Simulation summary

tetragonal HfCoCuSi2 (I-4m2, tetragonal) (on the lattice of HfRhCuSi2) was studied in AM05, where its DOS near E_F (about ±0.2 eV) equals 0.664 states/eV per atom.